Calculated properties

LAK run on Ta3NbC4 (space group Pmmm), +1.5% uniaxial strain along [001] (remark: doubtful: the k-mesh, or the interpolation on it, may be too coarse) finished: density of states within about 0.2 eV of the Fermi energy = 0.296 states/eV per atom
r2SCAN run on YF, 2D sheet finished: density of states within about 0.2 eV of the Fermi energy = 1.577 states/eV per atom
LDA run on FePtNi (space group P3m1), +2% (0001) biaxial strain finished: net magnetization = 1.24 μB per atom
LDA run on FeCo3Ni (space group R3m) finished: density of states within about 0.2 eV of the Fermi energy = 1.236 states/eV per atom, spin polarisation in the vicinity of the Fermi level = -64.64 %, largest on-site spin moment = 2.405 μB